{"formula": "a-InGaZnO₄ (low density, 5.24 g/cc)", "case": "O atom (bonded to 1 In, 1 Ga and 1 Zn; 2.86 Å from the defect) at an O vacancy holding one H (charge -1; as H on metal; the missing O was bonded to 2 Ga and 1 Zn; nearest metals Ga at 1.7 Å, Ga at 1.8 Å, Zn at 3.1 Å, Zn at 3.3 Å and In at 3.4 Å)", "xc": "r2SCAN", "remark": "not checked against measurements; a learned potential made the glass; metals trap two of the electrons, and in HSE06 such forms are almost never as stable as charge +1; without the cell's charged background, about 0.2 eV higher per unit of positive charge; with the core hole its sign may differ", "initial-state O 1s core-level shift (CLS) from the mean O binding energy in the defect-free film [eV]": -0.11, "initial-state O 1s core-level shift (CLS) from the same atom's binding energy in the pristine structure [eV]": 0.09}